DFT results

With DFT-r2SCAN, we obtain for NbTi<sub>7</sub>N<sub>8</sub> (Fm-3m, No. 225) a bulk modulus of 301 GPa.
With DFT-r2SCAN, we obtain for Al<sub>2</sub>Co<sub>15</sub>Pr<sub>2</sub> (R-3m, No. 166) a bulk modulus of 143 GPa.
Calculations on W<sub>2</sub>Y<sub>2</sub>O<sub>7</sub> (C2/m, No. 12) with r2SCAN+U yield a bulk modulus of 194 GPa.
With r2SCAN+rVV10, we obtain for RuSrGe (P4/nmm, No. 129) a bulk modulus of 53 GPa.
Calculations on V<sub>7</sub>MnCu<sub>8</sub>O<sub>32</sub> (Cm, No. 8) with r2SCAN+U+rVV10 yield a bulk modulus of 98 GPa.
With DFT-r2SCAN, we obtain for Tb5CoBi2 (Pnma, no. 62) a bulk modulus of 58 GPa.
With DFT-r2SCAN, we obtain for SnHgCu<sub>2</sub>Te<sub>3</sub>Se (Cm, No. 8) a bulk modulus of 51 GPa.
Calculations on Ir<sub>2</sub>Th<sub>2</sub>Si (C2/c, No. 15) with DFT-r2SCAN yield a bulk modulus of 142 GPa.
Calculations on Ba<sub>3</sub>Si<sub>2</sub>As<sub>4</sub> (C2/c, No. 15) with r2SCAN+rVV10 yield a bulk modulus of 43 GPa.
Calculations on Sr7Cu16TiO24 (C2) with r2SCAN+U yield a bulk modulus of 98 GPa.
Calculations on YMnAl (Imma) with r2SCAN+rVV10 yield a bulk modulus of 71 GPa.
With DFT-r2SCAN, we obtain for RhHg<sub>7</sub>Cs<sub>8</sub>H<sub>8</sub>F<sub>48</sub> (Cm, No. 8) a bulk modulus of 17 GPa.
With r2SCAN+rVV10, we obtain for InPdTb (P-62m, No. 189) a bulk modulus of 100 GPa.
Calculations on Ni<sub>3</sub>Mo<sub>2</sub>O<sub>11</sub>Se (P-1, No. 2) with r2SCAN+U yield a bulk modulus of 124 GPa.
Calculations on Hf<sub>2</sub>ScSb (I-4, No. 82) with r2SCAN+rVV10 yield a bulk modulus of 102 GPa.
With DFT-r2SCAN, we obtain for HfCaO<sub>3</sub> (R-3, No. 148) a bulk modulus of 142 GPa.
Calculations on AlGa<sub>2</sub>N<sub>3</sub> (Imm2, No. 44) with DFT-PBEsol yield a bulk modulus of 193 GPa.
With DFT-r2SCAN, we obtain for ZnCuKTe<sub>2</sub> (Pnma, No. 62) a bulk modulus of 36 GPa.
Calculations on TiFeNi6 (P4/mmm) with DFT-r2SCAN yield a bulk modulus of 213 GPa.
With DFT-r2SCAN, we obtain for NiIr2 (I4/mmm) a bulk modulus of 318 GPa.
With r2SCAN+rVV10, we obtain for Ba3Si2B6O16 (P-1) a bulk modulus of 92 GPa.
With DFT-r2SCAN, we obtain for Zr<sub>5</sub>BN<sub>4</sub> (C2/m, No. 12) a bulk modulus of 239 GPa.
Calculations on LiTaO2 (P63/mmc) with DFT-r2SCAN yield a bulk modulus of 169 GPa.
Calculations on U2Au3Ga (C2/c) with DFT-r2SCAN yield a bulk modulus of 76 GPa.